Computed values

the (110) MoNiSi surface (F$\bar{4}$3m) (4.0 Å film) was studied in DFT-PBE (remark: doubtful), where its density of states within about 0.2 eV of the Fermi level equals 0.712 states/eV per atom and its largest spin moment on one atom equals 0.000 μB. the (0001) Mn$_{3}$Ir surface (P6$_{3}$/mmc) (6.0 Å film) was studied in WC (remark: doubtful), where its density of states within about 0.2 eV of the Fermi level equals 1.671 states/eV per atom. the (010) Hf$_{2}$CN surface (C2/m) (6.5 Å film) was studied in DFT-PBE (remark: doubtful), where its density of states within about 0.2 eV of the Fermi level equals 0.565 states/eV per atom. the (001) CoCrSi$_{2}$ surface (P2$_{1}$) (9.1 Å film) was studied in DFT-PBE, where its density of states within about 0.2 eV of the Fermi level equals 0.600 states/eV per atom, its spin polarisation near the Fermi level equals -30.21 % and its largest spin moment on one atom equals 2.606 μB. Within DFT (LDA), the (11$\bar{2}$0) CoNiSi$_{4}$ surface (R$\bar{3}$m) (3.7 Å film) (remark: doubtful) is found to have a density of states within about 0.2 eV of the Fermi level of 0.489 states/eV per atom. the (11$\bar{2}$0) TaP surface (P$\bar{6}$m2) (6.6 Å film) was studied in RPBE, where its density of states within about 0.2 eV of the Fermi level equals 0.532 states/eV per atom. the (0001) hexagonal close-packed Ti surface (13.9 Å film) was studied in PW91, where its density of states within about 0.2 eV of the Fermi level equals 1.519 states/eV per atom. A thin film exposing the (10$\bar{1}$0) face of PdAuSn$_{2}$ (about 15 Å thick, with Bi for the outermost Sn) was studied in DFT-PBEsol (remark: doubtful), where its density of states within about 0.2 eV of the Fermi level equals 0.513 states/eV per atom. the (100) Co$_{2}$NiSi$_{6}$ surface (I4/mmm) (3.8 Å film) was studied in DFT-PBE, where its density of states within about 0.2 eV of the Fermi level equals 0.470 states/eV per atom. Within LDA (VWN), the (100) TiSi surface (Cmmm) (5.5 Å film) is found to have a density of states within about 0.2 eV of the Fermi level of 0.966 states/eV per atom. Within DFT (LDA), the (001) surface of CoAl4 (I4/m) (5.7 Å film) (remark: doubtful) is found to have a density of states within about 0.2 eV of the Fermi level of 0.987 states/eV per atom. Al2MnCu (P4/mmm) was studied in DFT-PBE, where its density of states within about 0.2 eV of the Fermi level equals 0.395 states/eV per atom, its mean Fermi velocity equals 4.524 10⁵ m/s, its spin polarisation near the Fermi level equals 2.19 % and its largest spin moment on one atom equals 2.272 μB. Within DFT-PBE, the (110) ZrTaC$_{2}$ surface (P4/mmm) (9.2 Å film) is found to have a density of states within about 0.2 eV of the Fermi level of 0.230 states/eV per atom. the (110) CoNiGeSi surface (Pmm2) (8.9 Å film) was studied in WC (remark: doubtful: the cells may differ in a second way, such as a distortion that only some of them made, so their differences needn't come from the stated change), where its density of states within about 0.2 eV of the Fermi level equals 0.664 states/eV per atom. Within DFT-PBEsol, the (100) RbMnSb surface (P4/nmm) (4.6 Å film) (remark: not the ground state) is found to have a density of states within about 0.2 eV of the Fermi level of 0.582 states/eV per atom, a spin polarisation near the Fermi level of 1.68 % and a largest spin moment on one atom of 3.493 μB. Within DFT-PBEsol, NbCd3 (Pm-3m) is found to have a density of states within about 0.2 eV of the Fermi level of 0.416 states/eV per atom and a mean Fermi velocity of 4.822 10⁵ m/s. Within DFT (LDA), the (110) TiNbGa$_{2}$ surface (Pmmm) (6.8 Å film) is found to have a density of states within about 0.2 eV of the Fermi level of 0.924 states/eV per atom. Within DFT-PBE, the (001) Cu surface (Fm$\bar{3}$m) (8.9 Å film) is found to have a density of states within about 0.2 eV of the Fermi level of 0.279 states/eV per atom. the (10$\bar{1}$0) TaN surface (P6$_{3}$/mmc) (7.6 Å film) was studied in DFT (LDA), where its density of states within about 0.2 eV of the Fermi level equals 0.484 states/eV per atom. the (110) Nb$_{2}$Cr$_{2}$CN surface (P4mm) (4.3 Å film) was studied in DFT-r2SCAN, where its density of states within about 0.2 eV of the Fermi level equals 0.498 states/eV per atom. Within DFT-PBE, the (010) surface of Zr3CN2 (Immm) (4.6 Å film) is found to have a density of states within about 0.2 eV of the Fermi level of 0.480 states/eV per atom. the (010) TiCoSi$_{4}$ surface (Amm2) (3.5 Å film) was studied in DFT-PBEsol, where its density of states within about 0.2 eV of the Fermi level equals 0.801 states/eV per atom. Within DFT-PBEsol, fcc Ru is found to have a density of states within about 0.2 eV of the Fermi level of 1.052 states/eV per atom and a mean Fermi velocity of 6.929 10⁵ m/s. WMoSi4 (C2/m) was studied in DFT-PBE, where its density of states within about 0.2 eV of the Fermi level equals 0.082 states/eV per atom.